[r2SCAN] berlinite (AlPO₄), element: O, hole: whole: offset of the first spectral maximum above the first inflection = 0.6 eV
[r2SCAN] γ-N: offset of the first spectral maximum above the first inflection = 0.4 eV
[r2SCAN] trigonal PbB₂O₃F₂ in P31m, element: B, hole: whole: offset of the first spectral maximum above the first inflection = 2.1 eV